Computed values

## amorphous ternary oxide containing gallium and zinc in a mole ratio of 5 to 1, O atom (neighbours Ga at 1.77 Å (which has 4 O), Ga at 1.79 Å (5 O)), non-defective cell, melt-quench realization 1
r²SCAN ΔSCF results
remark: not checked against measurements; a learned potential made the glass
O 1s binding energy relative to the average for oxygen in the defect-free film: -0.99 eV

## monoclinic InGaZnO4 (IGZO) [#10], Si_Ga–V_O complex, Ga and Zn ordered in rows, charge +1, on the O site with 2 Ga at 1.88 to 2.15 Å and 2 Zn at 1.97 Å, atom: O with 1 Si at 1.63 Å and 2 Zn at 2.05 to 2.06 Å, 1.6 Å from the defect
PBEsol ΔSCF on r²SCAN geometries results
remark: such values missed their lab check
ΔE_B(O 1s) relative to the same site in the perfect lattice: 0.90 eV
O 1s BE shift referenced to the mean over O sites in the pristine host: 0.99 eV

## bare CoSi2(111), ending in a Si-Co-Si trilayer, O atom (in OH; bonded to H, and to Si of the surface) of reacted acetic acid (split into C2H3O (on Co and Si) and OH (on Si)), coverage 0.91 per nm²
PBEsol ΔSCF on r²SCAN+rVV10 geometries results
remark: not checked against measurements; other products may be lower
oxygen 1s binding energy plus the work function of the adsorbate-free surface, relative to the 1s binding energy of oxygen bonded to hydrogen and carbon in AcOH vapor: -3.65 eV

## a-HfO2/a-InGa3Zn2O8 stack, O atom (bonded to 2 Ga at 1.86 to 1.95 Å and 1 Zn at 2.02 Å; 6.8 Å into the amorphous InGa3Zn2O8 from the interface) in a stack
r²SCAN ΔSCF on HSE06 geometries results
remark: atoms' shifts narrowly missed their lab check; one small model of the interface
ΔE_B(O 1s) referenced to the average line position inside the a-InGa3Zn2O8 layer: -0.20 eV

## (101)-oriented α-cristobalite SiO2 with a single-silanol surface concentration of 4.9 × 10¹⁴ cm⁻², O atom (bonded to Mo) of intact adsorbed MoOCl4, surface coverage 0.61 nm⁻²
HSE06 ΔSCF on r²SCAN+rVV10 geometries results
remark: not checked against measurements
O 1s core-level shift with respect to Mo-bound O in gaseous MoOCl4: -1.09 eV

## hydroxylated (001) surface of monoclinic HfO2 with 7.6 bridging OH groups per nm², O atom (in C5H7O2; bonded to C; accepting 2 H bonds from O) of reacted acetylacetone (enol) (split into C5H7O2 (on Hf) and H (on O)), surface coverage 0.95 nm⁻²
r²SCAN ΔSCF on r²SCAN+rVV10 geometries results
remark: not checked against measurements; other products may be lower
ΔE_B(O 1s) vs. C-bound O in Hacac(g): -1.03 eV
initial-state part of the O 1s shift (relative to O bonded to C in gaseous Hacac): 0.19 eV
final-state (screening) part of the O 1s shift (relative to O bonded to C in gaseous Hacac): -1.22 eV

## a-Ta2O5 (4.7 OH/nm²), O atom (in Cl2HHfO; bonded to H and Hf; accepting an H bond from O) of the adsorbed product of the step O-HfCl3* + H2O → O-HfCl2(OH)* + HCl (earlier: HfCl4 binds at O-H and loses Cl as HCl), surface coverage 0.79 nm⁻²
HSE06 ΔSCF on r²SCAN+rVV10 geometries results
remark: not checked against measurements; one small patch, and a learned potential made the glass; the surface is metastable, as it has a lower form; the product may have lower forms
E_B(O 1s) − E_B(O 1s of O bonded to 2 H in gas-phase H2O): -3.75 eV

## Si0.5Ge0.5(100)-(2×1) slab whose dimer atoms each carry one H, O atom (in C4H12HfO4; bonded to C and Hf; O-C 1.40 Å, O-Hf 1.92 Å; one of 2 alike) of reacted Hf(OMe)4 (inserted into a surface Ge-Si bond), surface coverage 0.82 nm⁻²
r²SCAN ΔSCF on r²SCAN+rVV10 geometries results
remark: not checked against measurements; one random arrangement of the alloy; other products may be lower
O 1s core-level shift (CLS) from the O with bonded neighbors C and Hf in an isolated Hf(OMe)4 molecule: -0.41 eV
initial-state part of the O 1s shift (relative to O bonded to C and Hf in gaseous Hf(OMe)4): 0.95 eV
final-state (screening) part of the O 1s shift (relative to O bonded to C and Hf in gaseous Hf(OMe)4): -1.36 eV